Computed values

According to DFT (PBEsol), a S atom occupying an As lattice site (SAs) (site 2 of 3) in ordered AlP0.25As0.75 [P3m1, trigonal] (1/12 substitution) has a theoretical widest gap near the Fermi level of 1.308 eV and a theoretical gap between filled and empty levels of 0.000 eV.
At the hybrid DFT (HSE06) level, a (1 1 0)-oriented surface of Ni4Pd [I4/m, tetragonal] (8.0 Å thick film) (remark: doubtful: the run may have ended in a false, metastable or unconverged electronic or spin state) shows a net magnetic moment of 0.81 μB/atom.
At the DFT (PBEsol) level, BaCu2In [P63/mmc] shows a theoretical band gap of 0.00 eV.
According to DFT (PBEsol), a Pb atom occupying a Ge lattice site (PbGe) in GeCu2O4 [C2/c, monoclinic] (1/4 substitution) (remark: doubtful: it relaxed to a cell whose proportions differ from the given one's by over 8%) has a net spin moment of the cell of 0.002 μB and a largest spin moment on one atom of 0.483 μB.